* Sc₅O₅N (C2/m, #12): PBEsol square-wire resistivity ρ (w = 8 nm, T = 300 K) 24.3 μΩ cm
* Ni2ZnB (C2/m): r2SCAN phonon-limited resistivity at room temperature along the most conductive direction (r2SCAN, with any spin-orbit correction) 10.55 μΩ cm